Computed values

InScY2Na4Se8 (No. 12) / r2SCAN-L (remark: doubtful: it includes the strain energy of another functional's geometry) / formation energy per atom: -1.6 eV/atom
PtTa2SiGe (No. 87) / r2SCAN / crystal density: 14.11 g/cm³ / average nearest-neighbor distance: 2.479 Å / lattice parameter a: 9.110 Å / unit-cell edge length c: 7.462 Å / average nearest-neighbor distance at the 15-coordinate Ta site: 2.985 Å
Tl4CdP4Se (No. 160), uniaxially strained by +1.2% along [1-100] / SevenNet-0+D3(BJ) (machine-learned potential) / strain energy: 0.455 meV/atom / axial stress under uniaxial loading (tensile positive): 0.445 GPa
Sr3In3Ge2TaO14 (No. 150) / HSE06 / theoretical band gap Eg: 4.5 eV
NpB2C (No. 166) / LDA / volume per atom: 10 Å^3/atom
Pt5La (No. 160) / r2SCAN / D(E) averaged from about 0.4 eV below to about 0.4 eV above EF: 0.908 states/eV per atom
C6Br3Cl3 (No. 15) / rev-vdW-DF2 / CBM effective mass: 0.63 mₑ
BiPbSbTe4 (No. 11) / rev-vdW-DF2 / volume per atom: 34 Å^3/atom
ZnBa3O4 (No. 167) / AM05 / formation energy per atom: -2.4 eV/atom
Y2P (No. 129) / PET-MAD-S 1.6 (machine-learned potential) / min. optical phonon freq. at Γ (imag. as negative): 113.5 cm^-1
La2O3 (No. 62), biaxially strained by +0.5% in the (100) plane / r2SCAN / lattice parameter a: 6.270 Å / lattice constant b: 3.614 Å / unit-cell edge length c: 14.02 Å / crystal density: 6.815 g/cm³ / average nearest-neighbor distance: 2.414 Å / shortest O–neighbor distance in the first coordination shell: 2.362 Å [lab value: unstrained La2O3 (hexagonal, P-3m1): density 6.51 g/cm³ (X-ray)]
FeLa2Te (No. 166) / HSE06 / S-wave velocity of the polycrystalline material: 1.816 km/s / Debye temperature (elastic): 189.9 K